Computed values

According to DFT-r2SCAN, CuNa7Te2O10 (space group P-1) has a net magnetic moment μ of 0.0 Bohr magnetons per atom.
According to DFT-r2SCAN, Fe6Si2H (space group Fm-3m) has a net magnetic moment μ of 1.7 Bohr magnetons per atom.
According to DFT-r2SCAN, SnGa2BeP4 (space group I-42m) has a net magnetic moment μ of 0.0 Bohr magnetons per atom.
At the DFT-r2SCAN level, A15 W3Si shows a net magnetic moment μ of 0.0 Bohr magnetons per atom.
At the DFT-r2SCAN level, Hf3CaN4 (space group R-3m) shows a net magnetic moment μ of 0.0 Bohr magnetons per atom.
At the DFT-PBEsol level, Be3PtHf2 (space group P63/mmc) shows a net magnetic moment μ of 0.0 Bohr magnetons per atom.
At the DFT-r2SCAN level, Er4Ir7Ga6 (space group Im-3m) (remark: 4f moments left out) shows a net magnetic moment μ of 0.0 Bohr magnetons per atom.
At the DFT-r2SCAN level, In2Rh2RuHf (space group Cmmm) shows a net magnetic moment μ of 0.0 Bohr magnetons per atom.
According to DFT-r2SCAN, Tl7Ca2Cd12Te9F17 (space group P-4m2) has a net magnetic moment μ of 0.0 Bohr magnetons per atom.
According to DFT-r2SCAN, PaYC3 (space group P4/mmm) has a net magnetic moment μ of 0.0 Bohr magnetons per atom.
According to DFT-r2SCAN, VTaTiC2 (space group R3m) has a net magnetic moment μ of 0.0 Bohr magnetons per atom.
According to DFT-r2SCAN, Zr2Hf4O11 (space group P-1) has a net magnetic moment μ of 0.0 Bohr magnetons per atom.